WC-type MoN / PBEsol+DMFT / largest persistent d-electron local moment in the paramagnet 0.130 Bohr magnetons / maximum instantaneous local moment of a d shell 1.697 Bohr magnetons / mass enhancement m*/m 1.112
cubic Laves phase NbCr2 / AM05 / reflectance (589 nm) 66.56 % / refractive index n (λ = 589 nm) 4.849 / optical extinction coefficient at a wavelength of 589 nm 4.877 / refractive index n (λ = 193 nm) 0.881 / optical extinction coefficient at a wavelength of 193 nm 2.754
BaSrLa2N2O2 in R3m, 1 + 1 superlattice / MACE-MPA-0+D3(BJ) (machine-learned potential) / modulus of rigidity (Hill average) 53.56 GPa / isotropic Young's modulus in the Voigt–Reuss–Hill (VRH) scheme 135.6 GPa / elastic constant C11 172.9 GPa / elastic constant C12 60.19 GPa / elastic constant C13 57.03 GPa / elastic constant C33 173.2 GPa
ThSi2-type YSi2 in I4_1/amd / DFT-HSE06 / near-Fermi-level density of states (DOS, window half-width ≈ 0.4 eV) 0.329 states/eV per atom